CaZn2P2(0001) on a rhombohedral MoS2(0001) substrate; r2SCAN+rVV10; ideal work of separation (W_sep) 0.381 J/m2; shortest interfacial contact distance 2.80 Å; dipole potential step across the interface 0.0972 eV
cubic ZnS(110) on a Cu2O(110) substrate; r2SCAN+rVV10; shortest interfacial contact distance 2.02 Å
Pnma CaMnO3(010) on Pnma CaTiO3(010); r2SCAN+rVV10; ideal work of separation (W_sep) 3.46 J/m2; shortest interfacial contact distance 1.86 Å; dipole potential step across the interface 3.01 eV
WSi2(001) on a hexagonal GaN(10-10) substrate; r2SCAN+rVV10 (remark: this method failed a lab check: work of separation); ideal work of separation (W_sep) 2.92 J/m2